DFT results

compound; system; theory; remark; result
gas-phase reaction TeH(NEt2) → TeH(NHEt) + C2H4; -; PBE0-D3(BJ); -; "imaginary frequency of the transition state (absolute value) 1370 1/cm; TS C-H bond distance (cleaving bond) 1.640 Å; TS N-C bond distance (cleaving bond) 1.538 Å; forming N-H bond length in the transition state 1.172 Å"
the gas-phase reaction AlEt2Cl + H2O → AlEtCl(OH) + C2H6; -; PBE0-D3(BJ); -; "imaginary frequency of the transition state (absolute value) 1220 1/cm; TS O-H bond distance (cleaving bond) 1.180 Å; TS Al-C bond distance (cleaving bond) 2.112 Å; forming C-H bond length in the transition state 1.502 Å; forming Al-O bond length in the transition state 1.874 Å"
gas-phase reaction MoHBr3 → MoBr2 + HBr; -; ωB97M-V; spin-contaminated; "imaginary frequency of the transition state (absolute value) 472 1/cm; TS Mo-H bond distance (cleaving bond) 2.461 Å; TS Mo-Br bond distance (cleaving bond) 2.613 Å; forming Br-H bond length in the transition state 1.451 Å"
gas-phase reaction GaCl2(OMe) → GaHCl2 + HCHO; -; PBE0-D3(BJ); -; "imaginary frequency of the transition state (absolute value) 439 1/cm; TS C-H bond distance (cleaving bond) 1.781 Å; TS Ga-O bond distance (cleaving bond) 2.019 Å; forming Ga-H bond length in the transition state 1.636 Å"
gas-phase reaction V(NEtMe)4 + NH3 → V(NH2)(NEtMe)3 + HNEtMe; -; PBE0-D3(BJ); -; "imaginary frequency of the transition state (absolute value) 1179 1/cm; TS N-H bond distance (cleaving bond) 1.307 Å; TS V-N bond distance (cleaving bond) 2.124 Å; forming N-H bond length in the transition state 1.247 Å; forming V-N bond length in the transition state 2.187 Å"
gas-phase reaction In(NMe2)3 + H2O → In(NMe2)2(OH) + HNMe2; -; PBE0-D3(BJ); -; "imaginary frequency of the transition state (absolute value) 658 1/cm; TS O-H bond distance (cleaving bond) 1.134 Å; TS In-N bond distance (cleaving bond) 2.164 Å; forming N-H bond length in the transition state 1.406 Å; forming In-O bond length in the transition state 2.287 Å"
gas-phase reaction Se(OEt)2 + H2O → Se(OH)(OEt) + EtOH; -; PBE0-D3(BJ); -; "imaginary frequency of the transition state (absolute value) 148 1/cm; TS O-H bond distance (cleaving bond) 1.576 Å; TS Se-O bond distance (cleaving bond) 2.136 Å; forming O-H bond length in the transition state 1.005 Å; forming Se-O bond length in the transition state 2.020 Å"
gas-phase reaction GaMe2(OEt) → GaMe2(OH) + C2H4; -; PBE0-D3(BJ); -; "imaginary frequency of the transition state (absolute value) 1585 1/cm; TS C-H bond distance (cleaving bond) 1.552 Å; TS O-C bond distance (cleaving bond) 1.701 Å; forming O-H bond length in the transition state 1.145 Å"
gas-phase reaction Mo(NEtMe)6 + NH3 → Mo(NH2)(NEtMe)5 + HNEtMe; -; PBE0-D3(BJ); -; "imaginary frequency of the transition state (absolute value) 1074 1/cm; TS N-H bond distance (cleaving bond) 1.194 Å; TS Mo-N bond distance (cleaving bond) 2.406 Å; forming N-H bond length in the transition state 1.345 Å; forming Mo-N bond length in the transition state 2.250 Å"
gas-phase reaction Mo(NEt2)5 → MoH(NEt2)4 + EtN=CHMe; -; PBE0-D3(BJ); -; "imaginary frequency of the transition state (absolute value) 391 1/cm; TS C-H bond distance (cleaving bond) 1.811 Å; TS Mo-N bond distance (cleaving bond) 2.563 Å; forming Mo-H bond length in the transition state 1.823 Å"
the gas-phase reaction Fe(dmap)3 + H2O → Fe(OH)(dmap)2 + Hdmap; dmap: 1-dimethylamino-2-propoxo; PBE0-D3(BJ); -; "imaginary frequency of the transition state (absolute value) 760 1/cm; TS O-H bond distance (cleaving bond) 1.181 Å; TS Fe-O bond distance (cleaving bond) 2.214 Å; forming O-H bond length in the transition state 1.211 Å; forming Fe-O bond length in the transition state 2.087 Å"
gas-phase reaction RhF3 + SiH4 → RhHF2 + SiH3F; -; ωB97M-V; -; "imaginary frequency of the transition state (absolute value) 171 1/cm; TS Si-H bond distance (cleaving bond) 1.707 Å; TS Rh-F bond distance (cleaving bond) 1.974 Å; forming Rh-H bond length in the transition state 1.679 Å; forming F-Si bond length in the transition state 1.934 Å"
gas-phase reaction Sb(OMe)3 + NH3 → Sb(NH2)(OMe)2 + MeOH; -; PBE0-D3(BJ); -; "imaginary frequency of the transition state (absolute value) 909 1/cm; TS N-H bond distance (cleaving bond) 1.207 Å; TS Sb-O bond distance (cleaving bond) 2.287 Å; forming O-H bond length in the transition state 1.279 Å; forming Sb-N bond length in the transition state 2.165 Å"
gas-phase reaction GeH4 + NH3 → GeH3(NH2) + H2; -; PBE0-D3(BJ); -; "imaginary frequency of the transition state (absolute value) 1237 1/cm; TS N-H bond distance (cleaving bond) 1.160 Å; TS Ge-H bond distance (cleaving bond) 2.088 Å; transition-state H-H bond length (bond being formed) 1.217 Å; forming Ge-N bond length in the transition state 1.995 Å"
the gas-phase reaction AlCl2(NHiPr) → AlCl2(NH2) + propene; -; PBE0-D3(BJ); -; "imaginary frequency of the transition state (absolute value) 1124 1/cm; TS C-H bond distance (cleaving bond) 1.733 Å; TS N-C bond distance (cleaving bond) 1.586 Å; forming N-H bond length in the transition state 1.143 Å"
gas-phase reaction Nb(OEt)5 + H2 → NbH(OEt)4 + EtOH; -; PBE0-D3(BJ); -; "imaginary frequency of the transition state (absolute value) 1114 1/cm; d(H-H) of the breaking bond in the transition state 1.002 Å; TS Nb-O bond distance (cleaving bond) 2.192 Å; forming O-H bond length in the transition state 1.257 Å; forming Nb-H bond length in the transition state 2.047 Å"